Calculated properties

Formula & System & Theory & Remark & Result \\
\hline
gas-phase reaction AlH2(acac) → AlH(CH3C(O)CHC(CH2)O) + H2 & acac: acetylacetonate & transition-state theory on PBE0-D3(BJ) with Lindemann falloff & the same calculation in ωB97M-V missed its lab check on main-group rates & log10 of the rate constant in s⁻¹ at 300 °C in 100 Pa of N$_2$ -4.5 \\
amorphous organosilicate dielectric (SiCOH) containing one -CH3 group per silicon atom (simulated as Si$_{22}$C$_{22}$O$_{33}$H$_{66}$) & reaction Si-O + HBr → Si-Br + H-O of one molecule with one Si-O bond, at one 1.64 Å bond picked for a low transition state, with the attacked Si bonded to O at 1.62, O at 1.64, O at 1.65 and C at 1.84 Å, and the leaving O to 2 Si at an angle of 127° to the bond & transition-state theory on r²SCAN+rVV10 & not checked against measurements; the glass is a bond-switching model; may be several orders of magnitude too high; rough, as the saddle's unstable mode wasn't resolved; no tunnelling or back reaction & log10 of the rate constant in s⁻¹ from the pre-reaction complex at 25 °C -10.7; log10 per-bond rate (s⁻¹, equilibrated with 1 bar of gas, 25 °C) -10.8 \\